Computed values

[B3LYP-D4/C-PCM] TS1 for aqueous H2O2 oxidation of the Al-P bond in the AlP cluster AlCl2(H2O)-PH2, 3 further explicit waters, etchant at 1 mol/L, multistep oxidation; at this point: 3 H transfers: internuclear distance of the scissile Al–P bond to the leaving group = 2.464 Å, imaginary frequency magnitude = 1000 cm⁻¹